Calculated properties

Formula, System, Method, Remark, Result
SiF2I adsorbed on Ti5Si3(0001) exposing both Si and Ti atoms, -, optB88-vdW//rev-vdW-DF2, "the same calculation in rev-vdW-DF2 missed its lab check; the program warned about an electronic state; some starts fell apart, so it may be short-lived", "reaction energy of formation from gaseous HF, SiH4, HI and H2 -5.47 eV"
α-cristobalite SiO2(101) with 4.9 OCH3 per nm², "O atom (in CO; bonded to C) of reacted CO (turned into C2H3O (with CH3 from the slab, on O)), coverage 0.61 per nm²", r²SCAN+rVV10, other products may be lower, length of the O–C bond 1.20 Å; Δz above the uppermost heavy atom of the adsorbate-free surface 0.9 Å
chlorine-terminated m-HfO2(-111) with a Cl surface density of 9.2 nm⁻², "reaction Hf(OiPr)3* + Cl* → Hf vacancy + HfCl(OiPr)3(g) at a top Hf atom (originally bonded to 4 O and 3 Cl), in-plane supercell area: 1.31 nm2", HSE06-D3(BJ)//r²SCAN+rVV10, not checked against measurements; includes the strain of a crowded layer; may include a rearrangement of the surface, etch product desorption energy 2.74 eV
am-Ga2O3, "O atom (bonded to 3 Ga at 1.84 to 1.96 Å), pristine, quenched model 7", HSE06 on r²SCAN geometries, such values missed their lab check; a learned potential made the glass, ¹⁷O quadrupole coupling C_Q (eQV_zz/h) 6.28 MHz